First-principles data

DFT-r2SCAN run on ZnSrB2O5 in C2 (remark: signs depend on the cell's orientation) finished: piezoelectric charge constant (d34) = 19.2 pC/N, piezoelectric charge constant (d36) = -11.3 pC/N
DFT-r2SCAN run on Al2CaSiO6 in C2 (remark: signs depend on the cell's orientation) finished: piezoelectric charge constant (d34) = -0.6 pC/N, piezoelectric charge constant (d36) = 0.2 pC/N
r2SCAN+rVV10 and r2SCAN run on HgCdTe2 in Pmn21 (remark: signs depend on the cell's orientation) finished: piezoelectric charge constant (d15) = -6.5 pC/N, piezoelectric charge constant (d24) = -5.8 pC/N, piezoelectric charge constant (d31) = -2.3 pC/N, piezoelectric charge constant (d32) = -1.8 pC/N, piezoelectric charge constant (d33) = 2.8 pC/N
DFT-r2SCAN run on Sn4Sr4O11 in P1 (remark: signs depend on the cell's orientation) finished: piezoelectric charge constant (d11) = -8.0 pC/N, piezoelectric charge constant (d12) = 0.7 pC/N, piezoelectric charge constant (d13) = -5.1 pC/N, piezoelectric charge constant (d14) = -4.4 pC/N, piezoelectric charge constant (d15) = 4.5 pC/N, piezoelectric charge constant (d16) = 20.1 pC/N
r2SCAN+rVV10 and r2SCAN run on Ba4O3 in P-43m (remark: signs depend on the cell's orientation) finished: piezoelectric charge constant (d14) = -7.1 pC/N
r2SCAN+U and HSE06 run on WScMg2O6 in P1 (remark: signs depend on the cell's orientation) finished: piezoelectric charge constant (d11) = 0.6 pC/N, piezoelectric charge constant (d12) = 0.5 pC/N, piezoelectric charge constant (d13) = 0.5 pC/N, piezoelectric charge constant (d14) = -1.5 pC/N, piezoelectric charge constant (d15) = 8.0 pC/N, piezoelectric charge constant (d16) = -5.9 pC/N
DFT-r2SCAN run on Sc4Zr3O12 in P1 (remark: signs depend on the cell's orientation) finished: piezoelectric charge constant (d21) = 0.4 pC/N, piezoelectric charge constant (d22) = 0.2 pC/N, piezoelectric charge constant (d23) = -0.6 pC/N, piezoelectric charge constant (d24) = -0.1 pC/N, piezoelectric charge constant (d25) = 0.2 pC/N, piezoelectric charge constant (d26) = 0.2 pC/N
DFT-r2SCAN run on Ag2Ba2TeSF2 in P4mm (remark: signs depend on the cell's orientation) finished: piezoelectric charge constant (d15) = 2.6 pC/N, piezoelectric charge constant (d31) = -0.2 pC/N, piezoelectric charge constant (d33) = 0.4 pC/N
r2SCAN and HSE06 run on MnLa2O2Se2 in Cmc2_1 (remark: signs depend on the cell's orientation) finished: piezoelectric charge constant (d15) = 0.2 pC/N, piezoelectric charge constant (d24) = 1.5 pC/N, piezoelectric charge constant (d31) = -0.8 pC/N, piezoelectric charge constant (d32) = 4.9 pC/N, piezoelectric charge constant (d33) = -8.6 pC/N
r2SCAN+U and HSE06 run on CrP2O7 in P21 (remark: signs depend on the cell's orientation) finished: piezoelectric charge constant (d34) = 4.0 pC/N, piezoelectric charge constant (d36) = 1.3 pC/N
DFT-r2SCAN run on Ti3O3N2 in Cm (remark: signs depend on the cell's orientation) finished: piezoelectric charge constant (d11) = 0.1 pC/N, piezoelectric charge constant (d12) = 1.7 pC/N, piezoelectric charge constant (d13) = -0.1 pC/N, piezoelectric charge constant (d15) = 0.0 pC/N, piezoelectric charge constant (d24) = 1.1 pC/N, piezoelectric charge constant (d26) = 4.2 pC/N
r2SCAN+U and HSE06 run on TiFeBi2O6 in P1 (remark: signs depend on the cell's orientation) finished: piezoelectric charge constant (d21) = 55.5 pC/N, piezoelectric charge constant (d22) = -71.9 pC/N, piezoelectric charge constant (d23) = -10.3 pC/N, piezoelectric charge constant (d24) = 107 pC/N, piezoelectric charge constant (d25) = -28.9 pC/N, piezoelectric charge constant (d26) = -15.6 pC/N
DFT-r2SCAN run on YCa2SbO6 in Pc (remark: signs depend on the cell's orientation) finished: piezoelectric charge constant (d31) = -5.0 pC/N, piezoelectric charge constant (d32) = -3.1 pC/N, piezoelectric charge constant (d33) = 4.2 pC/N, piezoelectric charge constant (d35) = -14.8 pC/N
r2SCAN+rVV10 and r2SCAN run on Hg2MgS3 in Imm2 (remark: signs depend on the cell's orientation) finished: piezoelectric charge constant (d15) = -25.6 pC/N, piezoelectric charge constant (d24) = 24.0 pC/N, piezoelectric charge constant (d31) = -14.1 pC/N, piezoelectric charge constant (d32) = 9.7 pC/N, piezoelectric charge constant (d33) = 4.7 pC/N
DFT-r2SCAN run on Al3Ca3SbSi2O14 in P321 (remark: signs depend on the cell's orientation) finished: piezoelectric charge constant (d11) = -4.3 pC/N, piezoelectric charge constant (d14) = 7.6 pC/N
DFT-r2SCAN run on chalcopyrite NaPN2 (remark: signs depend on the cell's orientation) finished: piezoelectric charge constant (d14) = 3.0 pC/N, piezoelectric charge constant (d36) = 22.6 pC/N